First-principles data

tetragonal MoSi2 was studied in DFT-PBEsol, where its smallest principal value of the phonon-limited resistivity tensor at room temperature equals 11.62 μΩ cm, its ratio of the resistivity along the least conductive direction to that along the most conductive equals 1.43, its resistivity due to phonon scattering at 77 K, calculated with Ziman's formula equals 1.06 μΩ cm, its relative temperature coefficient of the electron-phonon resistivity, d(ln ρ)/dT, at room temperature equals 0.43 % per K, its τ_Drude(300 K) equals 57.5 fs and its unscreened plasma energy ħω_p calculated with the PBEsol functional equals 2.42 eV. ThS (space group Fm-3m) was studied in DFT-r2SCAN, where its smallest principal value of the phonon-limited resistivity tensor at room temperature equals 11.41 μΩ cm, its ratio of the resistivity along the least conductive direction to that along the most conductive equals 1.00, its ρph(77 K) from Ziman's formula with r2SCAN equals 2.26 μΩ cm, its temperature coefficient of the phonon-limited resistivity at room temperature in r2SCAN equals 0.35 % per K, its Drude mean free time of electrons at room temperature from the r2SCAN functional equals 12.6 fs and its unscreened plasma frequency ωp from the r²SCAN functional equals 5.83 eV. Sc2PBr2 (space group P-3m1) was studied in DFT-r2SCAN, where its smallest principal value of the phonon-limited resistivity tensor at room temperature equals 18.63 μΩ cm. Within DFT-PBEsol, ordered Hf0.5Ti0.5Ru (space group Fm-3m) is found to have a smallest principal value of the phonon-limited resistivity tensor at room temperature of 8.52 μΩ cm, a ratio of the resistivity along the least conductive direction to that along the most conductive of 1.00, a resistivity due to phonon scattering at 77 K, calculated with Ziman's formula of 0.99 μΩ cm, a relative temperature coefficient of the electron-phonon resistivity, d(ln ρ)/dT, at room temperature of 0.38 % per K, a τ_Drude(300 K) of 58.0 fs and an unscreened plasma energy ħω_p calculated with the PBEsol functional of 3.15 eV.